First-principles data

Within r2SCAN, Ti3W2MoB4 (Amm2) (remark: +1.78 eV on another face) is found to have a ΔE(H*) − ΔE(OH*) computed with r2SCAN of 1.17 eV.